Computed values

* titanium oxide Ti2O3 (space group Cm): r2SCAN+U formation energy -3.11 eV atom⁻¹; vs expt.: Ti2O3 (β, R-3c): formation enthalpy -1520.9 kJ/mol (298 K)
* calcium indium nitride Ca6In5N (space group R-3c): r2SCAN average Ca Bader charge 1.35 e, average In Bader charge -1.20 e, average N Bader charge -2.10 e